orthorhombic barium silver zirconium sulfide (BaAg2ZrS4) (I222, no. 23), hole-type charge carriers by r²SCAN with spin–orbit coupling -> Seebeck coefficient at 600 K (doping 1e+18 per cm³) 478 μV/K, Seebeck coefficient at 600 K (doping 1e+19 per cm³) 283 μV/K, Seebeck coefficient at 600 K (doping 1e+20 per cm³) 115 μV/K
orthorhombic GeB3 (Imma, no. 74) by r²SCAN -> rms displacement at 298 K (Ge, a) 0.072 Å, rms displacement at 298 K (Ge, b) 0.056 Å, rms displacement at 298 K (Ge, c) 0.062 Å, rms displacement at 298 K (B, a) 0.061 Å, rms displacement at 298 K (B, b) 0.061 Å, rms displacement at 298 K (B, c) 0.061 Å
L12 Mn3Rh (Pm-3m, no. 221) by r²SCAN -> strongest Raman line efficiency 0 ×10⁻⁹ per cm per sr, total Raman efficiency 0 ×10⁻⁹ per cm per sr
γ′-gallium selenide (R-3m, no. 166) by HSE06 with spin–orbit coupling -> undoped Seebeck coefficient (a, 900 K) -820 μV/K, undoped Seebeck coefficient (c, 900 K) 270 μV/K